DFT results

## BaIrF6 (space group R-3m), +3% uniaxial strain along [11-20]
r2SCAN results
N(E) within ~0.2 eV of EF: 0.695 states/eV per atom
electron spin polarization in an energy window around EF: -99.97 %
maximum local spin moment: 0.723 Bohr magnetons
σ (uniaxial, tension positive): 1.824 GPa